Calculated properties

Q: What does DFT (PBEsol) give for tetragonal Co$_{4}$Si (space group I4/m)?
A: The density of states within about 0.4 eV of the Fermi level is 1.316 states/eV per atom, the spin polarisation near the Fermi level is -31.47 % and the largest spin moment on one atom is 1.040 μB.